Relaxed structures from a DFT study of these cases:
- W on Zn's site with added H near the interface of amorphous HfO2 on amorphous InGaZn4O7
- W on Zn's site near the interface of amorphous HfO2 on amorphous InGaZn4O7

They can include metastable forms and reference structures, such as a clean host or a free molecule. Learned potentials proposed many of the starting structures, and made any amorphous part.

A periodic cell (Ga11HHf40In11O157WZn43, charge +4, net moment 1 μB), relaxed in r2SCAN:
264
Lattice="11 0 0 0 11 0 0 0 26.5684" pbc="T T T"
O 4.37 8.621 0.145
O 10.988 7.11 0.519
O 2.947 6.474 0.678
In 1.53 2.475 0.863
O 9.735 9.457 0.871
O 6.73 8.924 0.964
Zn 0.163 10.76 1.01
Zn 7.336 7.087 1.08
O 6.189 5.518 1.329
Zn 5.993 1.776 1.449
Zn 2.828 8.344 1.44
O 5.227 0.001 1.462
O 1.326 4.437 1.469
O 1.85 9.942 1.521
In 8.005 10.442 1.581
Zn 4.436 5.991 1.945
Zn 3.371 0.043 2.031
O 10.924 1.526 1.989
Zn 10.207 7.901 2.127
O 7.848 1.395 2.253
O 2.684 1.807 2.469
O 8.981 4.091 2.518
Zn 5.483 9.163 2.537
Ga 9.353 2.326 2.667
O 5.507 3.155 2.669
Zn 7.002 4.332 2.651
O 8.477 7.171 2.721
O 4.197 7.765 2.865
Zn 1.565 5.126 3.217
O 3.55 5.333 3.582
O 0.206 6.504 3.556
O 7.116 9.907 3.582
Zn 1.014 1.764 3.717
In 3.786 3.126 3.752
O 4.126 10.441 3.836
O 10.27 9.156 3.884
In 9.166 5.606 4.008
Zn 8.172 8.489 4.275
Zn 5.88 0.147 4.444
O 9.954 1.82 4.418
O 1.761 3.446 4.41
O 7.261 4.704 4.584
Ga 3.712 6.99 4.555
Zn 10.091 10.908 4.635
Ga 0.44 7.945 4.671
O 2.261 8.323 4.86
O 1.374 0.296 5.132
O 5.004 1.877 5.054
Ga 2.86 10.077 5.051
Zn 6.404 3.177 5.332
O 8.32 7.098 5.569
O 5.142 7.354 5.675
O 10.118 4.856 5.77
Zn 1.067 4.486 5.899
Zn 6.585 6.019 5.947
Zn 9.542 2.983 5.991
O 2.425 5.927 6.028
O 9.217 10.562 6.321
O 6.26 10.767 6.441
O 0.074 7.773 6.468
O 5.44 4.366 6.645
O 7.822 2.379 6.745
O 3.672 9.991 6.719
Zn 4.609 1.011 6.751
Ga 1.186 1.212 6.75
Zn 5.504 8.901 6.831
O 0.331 2.79 6.912
Ga 7.849 0.516 7.032
Zn 3.83 5.19 7.143
Zn 2.02 7.455 7.079
In 9.458 6.395 7.202
Zn 10.361 9.397 7.296
O 2.79 1.248 7.687
O 7.572 5.53 7.921
O 0.568 10.876 7.931
In 6.596 3.604 8.276
O 5.316 1.901 8.387
O 4.114 6.738 8.431
O 6.649 8.423 8.398
Ga 2.739 10.419 8.382
O 2.562 4.158 8.46
O 2.053 8.629 8.546
Zn 0.623 3.732 8.656
O 10.631 5.402 8.661
O 9.807 8.144 8.805
O 7.886 0.208 8.92
Zn 3.533 2.569 8.988
Zn 5.91 0.207 9.168
In 6.284 6.53 9.304
O 4.331 10.185 9.393
In 8.165 9.18 9.592
Ga 0.429 0.58 9.685
Zn 3.989 8.293 9.656
O 5.219 4.677 9.803
O 0.153 2.315 9.884
In 3.247 5.498 9.985
In 0.62 8.691 10.027
O 2.04 10.88 10.241
O 7.216 3.127 10.276
Ga 9.964 5.891 10.262
O 10.341 10.29 10.47
Zn 7.793 1.358 10.621
O 8.192 6.326 10.762
O 3.65 2.371 10.944
O 5.293 7.499 10.866
O 6.108 0.502 11.171
O 0.259 6.934 11.157
O 2.463 8.301 11.198
In 3.964 0.224 11.326
Zn 5.372 3.378 11.284
Zn 8.009 4.401 11.396
O 10.012 4.377 11.356
Zn 10.611 2.544 11.705
O 7.974 9.238 11.666
H 2.615 8.972 11.881
O 8.993 1.429 12.151
Zn 9.408 10.482 12.159
W 1.842 6.5 12.255
Zn 2.552 2.459 12.527
Zn 8.031 7.459 12.472
Ga 4.936 7.804 12.632
O 4.566 9.619 12.632
O 1.3 4.906 12.736
Zn 6.48 10.48 12.805
O 3.586 6.43 12.877
O 0.766 1.986 13.164
O 5.26 3.924 13.156
Zn 10.125 4.963 13.173
O 8.184 4.028 13.33
O 3.751 1.007 13.359
O 6.38 7.026 13.483
O 1.417 7.828 13.491
Ga 8.231 2.203 13.737
O 9.394 6.708 13.738
O 6.555 1.503 13.867
O 10.123 10.037 13.854
Zn 6.62 5.045 13.971
Zn 0.641 0.267 14.202
O 2.913 3.285 14.316
Zn 3.92 4.988 14.29
Zn 10.566 8.181 14.266
O 7.11 9.567 14.402
Hf 4.858 2.217 14.636
Zn 3.955 10.344 14.561
O 4.376 8.34 14.89
O 10.641 4.505 14.976
O 9.248 1.531 15.103
Hf 1.085 3.116 15.116
O 1.998 10.067 15.064
Hf 2.379 7.945 15.456
Hf 6.403 7.906 15.547
Hf 8.719 10.257 15.478
O 2.879 5.991 15.617
O 7.179 5.978 15.636
Hf 9.237 5.806 15.752
O 0.84 1.331 15.898
O 5.029 3.961 15.873
O 0.382 7.497 15.93
O 4.75 0.741 16.022
O 8.585 8.176 16.042
O 8.299 4.035 16.302
O 10.434 9.939 16.514
O 7.629 0.444 16.647
O 1.804 3.661 16.892
O 5.212 6.569 17.034
Hf 8.816 2.205 17.102
O 5.928 9.133 17.088
Hf 1.337 10.651 17.081
O 2.655 8.863 17.246
Hf 6.532 4.728 17.348
Hf 3.339 4.95 17.328
O 9.791 6.172 17.602
Hf 5.851 0.141 17.692
Hf 10.391 8.127 17.67
O 10.155 3.57 18.142
O 2.057 1.032 18.248
O 10.131 1.075 18.243
O 7.23 2.81 18.214
Hf 4.426 8.046 18.193
O 4.849 4.227 18.464
Hf 0.87 2.558 18.605
O 3.03 6.456 18.597
O 0.367 9.695 18.72
O 7.46 5.81 18.769
O 8.823 8.713 18.873
O 4.579 10.008 18.908
O 7.383 0.186 19.098
O 5.106 1.556 19.244
O 2.269 4.008 19.307
Hf 9.293 5.064 19.33
O 0.528 7.245 19.336
Hf 9.34 10.675 19.57
O 5.558 7.568 19.821
Hf 4.146 3.32 20.131
Hf 7.108 1.96 20.24
Hf 1.757 5.829 20.264
Hf 7.617 7.807 20.262
O 8.494 3.618 20.467
Hf 1.073 8.933 20.488
Hf 4.325 0.047 20.576
O 0.519 2.152 20.57
O 2.373 10.477 20.618
O 10.848 4.917 20.693
O 8.882 1.15 20.848
O 8.852 6.464 20.958
O 2.628 7.675 21.027
O 5.875 3.424 21.125
O 10.802 10.446 21.099
O 3.314 1.784 21.175
O 3.594 5.1 21.26
O 8.308 9.539 21.268
O 6.112 0.596 21.495
Hf 9.86 2.721 21.69
Hf 4.687 7.366 21.7
Hf 1.548 0.886 21.861
O 4.693 9.475 21.873
O 10.941 7.974 22.033
O 6.682 8.004 22.156
O 1.365 5.859 22.396
Hf 10.146 5.996 22.546
O 5.809 5.882 22.662
Hf 6.568 10.049 22.696
O 7.907 2.548 22.793
Hf 9.905 9.823 22.876
O 10.81 1.222 23.012
O 1.744 3.17 22.973
Hf 6.513 4.045 22.971
O 1.481 9.746 22.968
O 10.315 3.998 23.207
Hf 2.936 4.641 23.189
O 3.639 7.237 23.423
Hf 1.619 7.71 23.366
O 8.257 5.417 23.534
O 4.624 3.471 23.649
O 8.286 10.842 23.572
O 2.489 0.92 23.732
O 8.902 8.139 23.7
Hf 7.091 7.085 24.09
O 5.727 0.608 24.268
Hf 0.517 2.517 24.545
O 0.024 6.754 24.451
O 6.087 8.898 24.501
Hf 7.757 1.43 24.691
Hf 4.059 1.834 24.827
O 10.726 9.716 24.785
Zn 9.1 4.127 24.897
O 2.5 5.624 24.902
O 7.119 3.511 25.031
Hf 1.819 10.426 24.96
O 9.506 2.169 25.183
O 2.176 8.43 25.205
O 5.617 6.12 25.284
Hf 3.908 7.145 25.501
O 2.426 2.892 25.584
Hf 9.882 8.072 25.627
O 10.97 4.134 25.732
O 3.641 0.04 25.809
O 8.188 7.032 25.897
O 0.817 0.894 26.009
Hf 5.553 10.16 26.077
O 7.33 0.292 26.304
Zn 5.914 4.436 26.279
O 5.194 2.622 26.404
Hf 1.116 5.62 26.423

A periodic cell (Ga11HHf40In11O157WZn43, net moment 1 μB), relaxed in r2SCAN:
264
Lattice="11 0 0 0 11 0 0 0 26.5684" pbc="T T T"
O 4.376 8.597 0.075
O 10.937 7.113 0.544
O 2.928 6.452 0.618
In 1.532 2.529 0.795
O 6.737 8.952 0.917
O 9.694 9.49 0.882
Zn 0.099 10.817 1.028
Zn 7.313 7.102 1.108
O 1.862 9.979 1.227
O 6.16 5.535 1.29
Zn 5.898 1.782 1.435
O 1.297 4.471 1.415
Zn 2.84 8.358 1.401
O 5.186 10.967 1.491
In 7.96 10.491 1.594
Zn 4.411 5.993 1.927
Zn 3.317 0.041 2.045
O 10.88 1.589 1.962
O 7.807 1.445 2.249
Zn 10.146 7.923 2.165
O 2.644 1.835 2.415
Zn 5.498 9.144 2.529
O 5.433 3.207 2.611
O 8.92 4.137 2.563
Zn 6.944 4.35 2.644
Ga 9.308 2.372 2.691
O 8.401 7.25 2.756
O 4.192 7.785 2.803
Zn 1.474 5.158 3.172
O 3.46 5.379 3.533
O 0.107 6.495 3.575
O 7.022 9.951 3.574
Zn 0.978 1.818 3.672
In 3.735 3.183 3.722
O 10.248 9.165 3.868
O 3.984 10.531 3.906
In 9.056 5.685 4.054
Zn 5.759 0.203 4.408
O 9.937 1.873 4.433
O 1.703 3.501 4.366
Zn 8.177 8.658 4.413
Ga 3.592 7.015 4.537
O 2.177 8.361 4.502
O 7.134 4.83 4.562
Zn 10.098 10.946 4.624
Ga 0.401 7.933 4.7
O 4.988 1.991 5.022
O 1.265 0.294 5.058
Ga 2.734 10.035 5.096
Zn 6.379 3.289 5.369
O 8.261 7.172 5.621
O 5.064 7.379 5.609
Zn 1.025 4.629 5.842
O 10.044 4.932 5.807
Zn 9.528 3.036 6.033
O 2.364 6.066 6.034
Zn 6.52 6.101 5.994
O 8.88 10.401 6.041
O 5.995 10.805 6.432
O 0.102 7.887 6.509
Ga 1.155 1.293 6.639
O 7.746 2.404 6.677
O 5.372 4.443 6.724
Zn 4.634 1.277 6.772
Zn 5.325 8.916 6.76
O 3.287 9.52 6.82
Ga 7.689 0.51 6.896
O 0.402 2.933 6.859
Zn 3.734 5.268 7.181
Zn 10.203 9.53 7.192
In 9.442 6.503 7.254
Zn 2.061 7.68 7.328
O 2.811 1.123 7.46
O 0.131 0.199 7.736
O 7.594 5.535 7.945
In 6.553 3.653 8.344
O 3.641 6.937 8.366
O 5.195 2.014 8.511
O 6.311 8.376 8.475
Ga 2.667 10.417 8.467
Zn 0.597 3.808 8.637
O 9.376 8.37 8.6
O 7.796 0.333 8.746
O 2.557 4.122 8.663
O 10.643 5.511 8.72
O 1.525 8.964 8.776
Zn 3.29 2.382 9.151
Zn 4.49 8.333 9.439
Zn 5.796 0.485 9.475
Ga 0.244 0.826 9.473
In 6.638 6.453 9.574
O 4.226 10.269 9.591
In 7.772 9.389 9.653
O 10.682 2.507 9.798
O 5.253 4.834 9.833
O 2.044 0.647 9.915
In 3.235 5.633 10.034
In 10.884 8.763 10.038
O 7.232 3.142 10.445
Ga 10.112 5.718 10.423
Zn 8.121 1.426 10.503
O 10.368 10.69 10.574
O 8.309 6.069 10.88
O 5.5 7.556 10.95
O 3.82 2.317 11.1
O 6.85 10.986 11.1
O 0.216 7.039 11.164
Zn 5.408 3.494 11.314
O 8.784 8.81 11.419
H 5.47 9.64 11.425
In 3.393 0.147 11.544
O 2.349 8.936 11.505
Zn 10.678 2.502 11.75
Zn 8.235 4.231 11.695
O 10.242 4.41 11.717
W 2.07 7.246 11.925
Zn 9.301 10.512 12.222
O 9.027 1.521 12.336
Zn 2.476 3.019 12.284
O 4.982 9.683 12.265
O 1.968 4.916 12.466
Zn 8.308 7.319 12.507
Ga 5.163 7.872 12.78
O 0.997 1.817 12.994
Zn 6.407 10.935 13.074
O 5.13 4.055 13.21
Zn 0.168 5.336 13.216
O 3.587 6.984 13.168
O 4.063 0.756 13.481
O 6.631 7.055 13.517
O 8.161 4.123 13.632
O 1.193 7.145 13.658
Zn 3.462 5.028 13.836
Zn 0.897 0.031 13.897
O 6.614 1.696 13.942
Ga 8.346 2.303 13.94
O 9.544 6.586 13.871
O 10.216 9.988 13.869
Zn 6.471 5.114 14.042
O 2.954 3.082 14.321
Zn 10.621 8.131 14.408
O 7.263 9.692 14.352
Hf 4.843 2.309 14.718
O 2.163 9.802 14.74
O 10.8 4.174 14.784
O 4.713 8.517 14.754
Zn 4.088 10.386 14.9
Hf 1.144 2.727 15.059
Hf 2.651 7.761 15.152
O 9.388 1.539 15.254
Hf 9.204 5.268 15.429
Hf 8.838 10.368 15.472
O 2.974 5.818 15.598
Hf 6.622 7.943 15.604
O 1.018 0.91 15.709
O 7.246 5.934 15.693
O 4.772 0.811 16.149
O 5.039 3.851 16.073
O 0.744 7.877 16.065
O 8.613 8.337 16.09
O 8.13 3.755 16.265
O 7.602 0.463 16.646
O 10.395 9.96 16.682
O 1.87 3.343 16.829
O 3.042 8.8 16.949
Hf 1.434 10.24 16.897
O 5.341 6.601 17.018
O 6.017 9.129 17.138
O 9.811 6.01 17.162
Hf 8.743 2.112 17.295
Hf 3.341 4.739 17.273
Hf 6.569 4.74 17.428
Hf 10.309 7.963 17.533
Hf 5.863 0.113 17.751
O 1.977 0.683 18.133
O 10.242 3.501 18.091
Hf 4.461 7.952 18.172
O 10.146 0.998 18.334
O 7.235 2.879 18.388
Hf 0.904 2.28 18.531
O 2.993 6.339 18.502
O 4.884 4.324 18.565
O 0.712 9.18 18.59
O 7.668 5.857 18.759
O 8.911 8.654 18.94
O 4.622 9.937 18.951
O 7.43 0.294 19.113
O 2.299 3.854 19.211
Hf 9.567 5.134 19.217
O 5.087 1.527 19.262
O 0.197 6.703 19.25
Hf 9.271 10.636 19.637
O 5.606 7.468 19.836
Hf 4.168 3.253 20.138
Hf 1.772 5.661 20.2
Hf 7.663 7.692 20.263
Hf 7.184 2.036 20.406
O 8.641 3.662 20.424
O 0.618 1.999 20.505
Hf 1.112 8.855 20.479
Hf 4.354 0.004 20.598
O 2.403 10.364 20.693
O 10.922 4.659 20.776
O 8.966 1.164 20.891
O 2.645 7.545 20.861
O 8.94 6.401 20.966
O 10.831 10.352 21.026
O 5.873 3.468 21.139
O 3.336 1.708 21.217
O 3.484 4.909 21.301
O 8.302 9.53 21.27
O 6.141 0.551 21.488
Hf 10.026 2.775 21.585
Hf 4.695 7.368 21.701
Hf 1.574 0.801 21.923
O 4.743 9.438 21.87
O 10.952 7.921 22.036
O 6.729 7.954 22.149
O 1.353 5.822 22.387
Hf 10.139 5.922 22.549
O 5.729 5.886 22.648
O 7.784 2.538 22.68
Hf 6.633 10.006 22.686
O 1.574 3.028 22.84
Hf 9.955 9.854 22.904
O 10.788 1.111 22.984
Hf 6.487 4.074 23.029
O 1.427 9.697 23.037
O 10.234 3.942 23.241
Hf 2.795 4.463 23.201
O 3.619 7.409 23.411
Hf 1.575 7.647 23.427
O 8.237 5.471 23.489
O 8.3 10.87 23.549
O 4.567 3.443 23.624
O 2.456 0.857 23.792
O 8.882 8.227 23.752
Hf 7.098 7.088 24.11
O 5.709 0.608 24.254
Hf 0.413 2.448 24.533
O 10.951 6.727 24.479
O 6.119 8.915 24.484
Hf 7.721 1.468 24.645
O 2.429 5.682 24.794
O 10.705 9.752 24.845
Hf 4.069 1.823 24.862
O 7.13 3.54 25.005
Zn 9.068 4.146 24.958
Hf 1.821 10.386 25.081
O 9.483 2.093 25.171
O 5.6 6.09 25.241
O 2.082 8.362 25.275
O 2.346 2.976 25.419
Hf 3.903 7.121 25.46
O 10.928 4.129 25.731
Hf 9.842 8.109 25.665
O 3.656 0.023 25.825
O 8.171 7.025 25.912
O 0.818 0.931 26.029
Hf 5.56 10.164 26.069
O 7.293 0.348 26.296
Zn 5.865 4.371 26.29
O 5.015 2.606 26.42
Hf 1.069 5.66 26.371

A periodic cell (Ga11HHf40In11O157WZn43, net moment 1 μB), relaxed in r2SCAN:
264
Lattice="11 0 0 0 11 0 0 0 26.5684" pbc="T T T"
O 4.385 8.599 0.09
O 2.94 6.452 0.623
O 10.946 7.11 0.551
In 1.513 2.523 0.816
O 6.75 8.954 0.905
O 9.699 9.484 0.889
Zn 0.107 10.808 1.026
Zn 7.316 7.096 1.098
O 6.152 5.539 1.295
O 1.863 9.974 1.267
Zn 5.878 1.781 1.446
O 1.292 4.474 1.435
Zn 2.842 8.355 1.405
O 5.166 10.96 1.512
In 7.964 10.495 1.589
Zn 4.4 5.981 1.946
O 10.86 1.581 1.97
Zn 3.304 0.03 2.099
Zn 10.148 7.909 2.176
O 7.783 1.441 2.264
O 2.619 1.828 2.445
Zn 5.505 9.122 2.497
O 5.387 3.228 2.59
O 8.893 4.131 2.586
Ga 9.288 2.367 2.697
Zn 6.916 4.348 2.656
O 8.395 7.236 2.757
O 4.195 7.782 2.823
Zn 1.442 5.15 3.198
O 3.427 5.386 3.56
O 0.079 6.482 3.623
O 7.009 9.939 3.566
Zn 0.957 1.813 3.69
In 3.711 3.185 3.733
O 10.224 9.142 3.895
O 3.94 10.532 3.969
In 9.034 5.672 4.077
Zn 5.735 0.189 4.387
O 9.92 1.869 4.435
O 1.681 3.496 4.399
Zn 8.158 8.631 4.386
Ga 3.562 7.02 4.547
O 2.144 8.342 4.497
O 7.098 4.837 4.578
Zn 10.081 10.937 4.614
Ga 0.374 7.92 4.752
O 4.986 2.001 5.013
O 1.223 0.267 5.068
Ga 2.688 10.001 5.142
Zn 6.352 3.304 5.402
O 8.24 7.168 5.63
O 4.996 7.339 5.673
O 10.017 4.917 5.843
Zn 1.002 4.614 5.88
Zn 9.499 3.014 6.037
Zn 6.503 6.106 6.022
O 8.854 10.444 6.037
O 2.314 6.068 6.114
O 5.943 10.785 6.406
O 0.076 7.921 6.571
Ga 1.139 1.258 6.65
O 7.717 2.39 6.694
Zn 4.615 1.277 6.753
O 5.363 4.456 6.788
Zn 5.28 8.919 6.754
Ga 7.626 0.49 6.905
O 0.359 2.883 6.883
O 3.184 9.43 6.879
Zn 3.729 5.303 7.212
Zn 10.084 9.54 7.211
In 9.42 6.507 7.277
O 2.808 1.066 7.436
Zn 1.986 7.631 7.467
O 0.213 0.106 7.788
O 7.609 5.507 7.978
In 6.582 3.622 8.363
O 6.235 8.308 8.411
O 5.194 2.005 8.486
Ga 2.607 10.386 8.506
Zn 0.53 3.809 8.638
O 3.527 6.786 8.588
O 9.235 8.378 8.605
O 7.72 0.256 8.732
O 2.499 4.029 8.697
O 10.707 5.583 8.736
O 1.556 8.898 9.008
Zn 3.278 2.302 9.143
Zn 5.765 0.493 9.497
Ga 0.265 0.868 9.487
Zn 4.481 8.286 9.459
In 6.657 6.436 9.601
O 4.197 10.23 9.597
O 10.617 2.524 9.804
In 7.564 9.331 9.772
O 2.059 0.695 9.926
O 5.287 4.855 9.99
In 10.713 8.845 10.016
In 3.221 5.352 10.149
Zn 8.219 1.362 10.438
O 7.325 3.114 10.419
Ga 10.189 5.81 10.442
O 10.22 10.803 10.5
H 3.07 7.287 10.769
O 8.375 6.088 10.892
O 5.756 7.834 10.936
O 3.959 2.263 11.048
O 6.856 0 11.084
O 0.335 7.157 11.15
Zn 5.544 3.403 11.362
O 8.836 8.834 11.428
In 3.536 0.142 11.535
Zn 8.338 4.231 11.661
O 10.386 4.489 11.714
Zn 10.694 2.543 11.766
O 1.872 9.566 11.93
O 2.327 4.893 12.029
W 2.004 7.805 12.011
O 9.038 1.546 12.333
Zn 9.367 10.545 12.255
Zn 2.637 2.854 12.362
Zn 8.31 7.352 12.529
Ga 5.231 8.08 12.728
O 4.813 9.873 12.669
O 1 1.883 13.005
O 3.564 7.236 13.038
Zn 6.505 10.854 12.998
Zn 0.303 5.442 13.143
O 5.171 4.077 13.195
O 3.705 1.04 13.494
O 6.607 7.101 13.493
O 8.193 4.123 13.595
O 1.244 7.144 13.647
Zn 3.521 5.17 13.669
O 6.551 1.674 13.85
Zn 1.002 0.051 13.871
Ga 8.296 2.293 13.916
O 9.576 6.622 13.852
O 10.286 10.007 13.874
Zn 6.508 5.151 14.002
O 2.928 3.325 14.334
O 7.331 9.67 14.33
Zn 10.627 8.147 14.468
Zn 4.147 10.398 14.648
Hf 4.809 2.332 14.686
O 10.904 4.286 14.7
O 2.213 9.815 14.8
O 4.74 8.454 14.902
Hf 1.166 2.78 15.047
O 9.383 1.566 15.223
Hf 2.72 7.81 15.232
Hf 9.25 5.28 15.399
O 3.082 5.852 15.503
Hf 8.884 10.379 15.46
Hf 6.644 7.936 15.614
O 1.054 0.95 15.699
O 7.283 5.942 15.656
O 4.82 0.77 16.051
O 5.069 3.847 16.061
O 0.775 7.862 16.072
O 8.671 8.348 16.081
O 8.176 3.772 16.24
O 7.627 0.468 16.617
O 10.442 9.978 16.662
O 1.887 3.387 16.832
Hf 1.474 10.289 16.902
O 5.391 6.588 17.037
O 3.035 8.795 17.032
O 9.839 6.021 17.14
Hf 3.391 4.759 17.199
O 6.09 9.117 17.178
Hf 8.765 2.119 17.273
Hf 6.598 4.746 17.406
Hf 10.335 7.981 17.529
Hf 5.88 0.114 17.705
O 2.017 0.729 18.138
O 10.263 3.517 18.07
Hf 4.507 7.957 18.181
O 10.169 1.014 18.323
O 7.256 2.887 18.359
Hf 0.928 2.314 18.531
O 4.901 4.324 18.536
O 3.018 6.325 18.454
O 0.705 9.229 18.596
O 7.696 5.859 18.74
O 8.928 8.668 18.935
O 4.649 9.951 18.936
O 7.455 0.306 19.08
O 5.11 1.538 19.237
O 2.311 3.854 19.23
Hf 9.584 5.145 19.2
O 0.222 6.727 19.239
Hf 9.298 10.649 19.621
O 5.634 7.47 19.842
Hf 4.187 3.267 20.11
Hf 1.804 5.679 20.164
Hf 7.686 7.717 20.265
Hf 7.197 2.04 20.373
O 8.655 3.667 20.399
O 0.624 2.02 20.509
Hf 1.132 8.869 20.471
Hf 4.373 0.018 20.577
O 2.419 10.381 20.68
O 10.934 4.679 20.769
O 2.685 7.566 20.802
O 8.973 1.169 20.879
O 8.957 6.415 20.953
O 10.85 10.368 21.029
O 5.891 3.47 21.127
O 3.355 1.721 21.203
O 3.528 4.955 21.269
O 8.322 9.543 21.269
O 6.16 0.559 21.468
Hf 10.021 2.782 21.582
Hf 4.708 7.379 21.696
Hf 1.591 0.818 21.906
O 4.75 9.451 21.862
O 10.963 7.942 22.039
O 6.74 7.973 22.151
O 1.38 5.859 22.363
Hf 10.168 5.925 22.524
O 7.82 2.554 22.675
O 5.748 5.896 22.652
Hf 6.632 10.026 22.69
O 1.633 3.077 22.862
Hf 9.956 9.867 22.894
O 10.81 1.135 22.974
Hf 6.51 4.079 23.013
O 1.469 9.708 23.032
O 10.268 3.952 23.233
Hf 2.845 4.522 23.17
O 3.616 7.388 23.4
Hf 1.574 7.666 23.438
O 8.259 5.482 23.472
O 8.309 10.883 23.548
O 4.589 3.459 23.626
O 2.435 0.896 23.798
O 8.884 8.244 23.759
Hf 7.112 7.092 24.101
O 5.722 0.608 24.24
Hf 0.455 2.456 24.526
O 10.963 6.729 24.478
O 6.11 8.915 24.485
Hf 7.736 1.482 24.649
O 2.443 5.677 24.803
O 10.724 9.743 24.831
Hf 4.072 1.843 24.859
Zn 9.094 4.149 24.937
O 7.152 3.556 24.995
Hf 1.83 10.399 25.069
O 9.506 2.097 25.153
O 5.611 6.102 25.244
O 2.101 8.374 25.28
O 2.365 2.957 25.479
Hf 3.913 7.128 25.461
O 10.948 4.124 25.734
Hf 9.852 8.107 25.661
O 3.667 0.023 25.804
O 8.184 7.02 25.909
O 0.817 0.92 26.035
Hf 5.563 10.169 26.063
O 7.292 0.356 26.298
Zn 5.882 4.379 26.282
O 5.055 2.599 26.405
Hf 1.083 5.653 26.38
